Computed values

We ran PBE on MnFe$_2$PdNi$_8$ [P4mm] (+1.5% uniaxial strain along [001], other dimensions held) and found that its mean distance to the nearest neighbour is 2.528 Å, its shortest distance from Pd to its first shell of neighbours is 2.550 Å and its longest distance from Pd to its first shell of neighbours is 2.616 Å. When a nanosheet of NbWSe$_4$ (+0.5% biaxial strain in its plane) is calculated with PBEsol, the mean distance to the nearest neighbour is 2.540 Å, the height between the outermost atoms is 3.387 Å, the shortest distance from W to its first shell of neighbours is 2.526 Å and the longest distance from W to its first shell of neighbours is 2.548 Å. When Cu2In2S3Se [C2] is calculated with PBEsol, the mean distance to the nearest neighbour is 2.350 Å, the lattice constant a is 12.49 Å, the lattice constant b is 5.555 Å, the lattice constant c is 5.553 Å, the β of the conventional cell is 116.3 ° and the mean distance from the In site to its 4 nearest neighbours is 2.518 Å. When MgS [Fm-3m] (on the lattice of MgSe) is calculated with PBE, the mean distance to the nearest neighbour is 2.752 Å and the mean distance from the S site to its 6 nearest neighbours is 2.752 Å. We ran r2SCAN on Hf$_2$TiMoSi$_4$ [Pm] (+2% biaxial strain in the (001) plane, other dimensions held) and found that its mean distance to the nearest neighbour is 2.550 Å, its shortest distance from Mo to its first shell of neighbours is 2.651 Å and its longest distance from Mo to its first shell of neighbours is 2.777 Å. We ran r2SCAN on chalcopyrite CdSnSb$_2$ (+1.5% biaxial strain in the (001) plane, other dimensions held) and found that its mean distance to the nearest neighbour is 2.861 Å, its shortest distance from Cd to its first shell of neighbours is 2.860 Å and its longest distance from Cd to its first shell of neighbours is 2.860 Å. We ran LDA on Y$_6$AlC$_2$Pb [P4/mmm] (-3% biaxial strain in the (001) plane, other dimensions held) and found that its mean distance to the nearest neighbour is 2.538 Å, its shortest distance from Y to its first shell of neighbours is 2.330 Å and its longest distance from Y to its first shell of neighbours is 2.414 Å. When a sheet of BGeTe is calculated with PBE, the mean distance to the nearest neighbour is 2.165 Å, the height between the outermost atoms is 7.088 Å, the lattice constant a is 3.740 Å and the mean distance from the B site to its 4 nearest neighbours is 2.296 Å. When Cs$_2$SbCl$_6$ [I4$_1$/amd] (-4.5% biaxial strain in the (100) plane, other dimensions held) is calculated with PBEsol, the mean distance to the nearest neighbour is 2.722 Å, the shortest distance from Cs to its first shell of neighbours is 3.471 Å and the longest distance from Cs to its first shell of neighbours is 3.608 Å. We ran PBEsol on Ruddlesden–Popper Sr$_3$Co$_2$O$_5$Cl$_2$ (+2% biaxial strain in the (001) plane, other dimensions held) and found that its mean distance to the nearest neighbour is 2.252 Å, its shortest distance from Co to its first shell of neighbours is 1.815 Å and its longest distance from Co to its first shell of neighbours is 1.951 Å. When TaWTi6C8 [P2/m] (-2.25% uniaxial strain along [010], other dimensions held) is calculated with PBEsol, the mean distance to the nearest neighbour is 2.131 Å, the shortest distance from C to its first shell of neighbours is 2.117 Å and the longest distance from C to its first shell of neighbours is 2.185 Å. When TiSi$_2$O$_6$ [C222] (+1.5% biaxial strain in the (001) plane, other dimensions held) is calculated with PBEsol, the mean distance to the nearest neighbour is 1.654 Å, the shortest distance from Ti to its first shell of neighbours is 1.814 Å and the longest distance from Ti to its first shell of neighbours is 1.814 Å. We ran r2SCAN on Ti$_8$C$_5$ [R-3m] (+3% biaxial strain in the (0001) plane, other dimensions held) and found that its mean distance to the nearest neighbour is 2.147 Å, its shortest distance from C to its first shell of neighbours is 2.132 Å and its longest distance from C to its first shell of neighbours is 2.218 Å. We ran PBEsol on ScRuFe$_2$O$_6$ [R3] (+2.25% shear strain between [0001] and [11-20]) and found that its mean distance to the nearest neighbour is 1.946 Å, its shortest distance from O to its first shell of neighbours is 1.893 Å and its longest distance from O to its first shell of neighbours is 2.214 Å. We ran r2SCAN on HfTiO$_4$ [Cm] (+3% biaxial strain in the (010) plane, other dimensions held) and found that its mean distance to the nearest neighbour is 1.924 Å, its shortest distance from O to its first shell of neighbours is 1.749 Å and its longest distance from O to its first shell of neighbours is 2.437 Å. When PdNi$_3$Ge$_4$ [Pm] (-2.4% uniaxial strain along [100], other dimensions held) is calculated with PBE, the mean distance to the nearest neighbour is 2.380 Å, the shortest distance from Ni to its first shell of neighbours is 2.315 Å and the longest distance from Ni to its first shell of neighbours is 2.885 Å. We ran PBEsol on Cs$_2$InSbBr$_6$ [Fm-3m] (-3% biaxial strain in the (111) plane, other dimensions held) and found that its mean distance to the nearest neighbour is 3.014 Å, its shortest distance from In to its first shell of neighbours is 2.870 Å and its longest distance from In to its first shell of neighbours is 2.870 Å. When Cd2HgZn3S6 [P3m1] (on the lattice of Cd2HgZn3Se6) is calculated with PBEsol, the mean distance to the nearest neighbour is 2.502 Å and the mean distance from the S site to its 4 nearest neighbours is 2.547 Å. We ran PBEsol on InGaAlAs$_3$ [P3m1] (on the lattice of InGaAlSb3) and found that its mean distance to the nearest neighbour is 2.659 Å and its mean distance from the As site to its 4 nearest neighbours is 2.712 Å. We ran PBE on Sn$_3$Bi$_2$ [Pn-3m] (+4.5% uniaxial strain along [111], other dimensions held) and found that its mean distance to the nearest neighbour is 3.213 Å, its shortest distance from Bi to its first shell of neighbours is 3.211 Å and its longest distance from Bi to its first shell of neighbours is 3.234 Å. We ran PBE on GeSiO$_4$ [P2$_1$/c] (+1% uniaxial strain along [100], other dimensions held) and found that its mean distance to the nearest neighbour is 1.798 Å, its shortest distance from O to its first shell of neighbours is 1.775 Å and its longest distance from O to its first shell of neighbours is 1.923 Å. We ran PBE on MgO [Cmc21] (on the lattice of CoO) and found that its mean distance to the nearest neighbour is 1.940 Å and its mean distance from the Mg site to its 4 nearest neighbours is 1.948 Å. We ran PBE on Zr$_4$C$_3$N [R-3m] (+1.6% biaxial strain in the (10-10) plane, other dimensions held) and found that its mean distance to the nearest neighbour is 2.331 Å, its shortest distance from Zr to its first shell of neighbours is 2.308 Å and its longest distance from Zr to its first shell of neighbours is 2.419 Å. We ran PBE on thiospinel Sc$_2$MnS$_4$ (+1.6% uniaxial strain along [001], other dimensions held) and found that its mean distance to the nearest neighbour is 2.473 Å, its shortest distance from Sc to its first shell of neighbours is 2.596 Å and its longest distance from Sc to its first shell of neighbours is 2.608 Å. When CrAsO$_4$ [I-4] (on the lattice of AlAsO4) is calculated with PBE (remark: doubtful), the mean distance to the nearest neighbour is 1.743 Å. We ran PBE on ScAlN$_2$ [P3m1] (on the lattice of ScGaN2) and found that its mean distance to the nearest neighbour is 1.995 Å and its mean distance from the Al site to its 4 nearest neighbours is 1.995 Å. When BiSb$_3$Se$_2$Te$_3$S [Cm] (+3.6% shear strain between [010] and [100]) is calculated with PBE+D3(BJ), the mean distance to the nearest neighbour is 2.862 Å, the shortest distance from Se to its first shell of neighbours is 2.752 Å and the longest distance from Se to its first shell of neighbours is 2.893 Å. When Ge5C3 [P-43m] (+2% uniaxial strain along [001], other dimensions held) is calculated with PBE, the mean distance to the nearest neighbour is 2.120 Å, the shortest distance from Ge to its first shell of neighbours is 2.093 Å and the longest distance from Ge to its first shell of neighbours is 2.305 Å. We ran PBEsol on ZrCoSi$_4$ [Amm2] (on the lattice of ZrPtSi4) and found that its mean distance to the nearest neighbour is 2.518 Å and its mean distance from the Co site to its 10 nearest neighbours is 2.580 Å. We ran PBE on Mn$_3$Fe$_2$RuAs$_3$ [Amm2] (+1.6% uniaxial strain along [100], other dimensions held) and found that its mean distance to the nearest neighbour is 2.455 Å, its shortest distance from Mn to its first shell of neighbours is 2.521 Å and its longest distance from Mn to its first shell of neighbours is 2.898 Å. We ran PBE on W$_3$MoGe$_3$Si$_5$ [Cm] (+1.6% uniaxial strain along [001], other dimensions held) and found that its mean distance to the nearest neighbour is 2.634 Å, its shortest distance from W to its first shell of neighbours is 2.629 Å and its longest distance from W to its first shell of neighbours is 2.782 Å. When Hg$_6$SSe$_2$Te$_3$ [P3m1] (+3.6% shear strain between [0001] and [1-100]) is calculated with r2SCAN, the mean distance to the nearest neighbour is 2.706 Å, the shortest distance from Te to its first shell of neighbours is 2.797 Å and the longest distance from Te to its first shell of neighbours is 2.844 Å.